At the HSE06 ΔSCF on r²SCAN+rVV10 geometries level, a surface Zn atom (bonded to 2 F and O, and to Cl of the adsorbate; 0.1 Å below the adsorbate-free surface's top heavy atom; one of 2 alike) beside reacted SiHCl3 (split into Cl2HSi (on O) and Cl (on Zn)) on fluorinated wurtzite ZnO(10-10), with 11.9 F per nm² (coverage 0.75 per nm²) (remark: its lab check passed, but had no case like this; the surface is metastable, as it has a lower form; its calibration, in a metal, may not carry over; other products may be lower) shows a Zn 2p3/2 BE (vs. E_vac of the adsorbate-free surface, one-point calibration to experiment) of 1029.00 eV.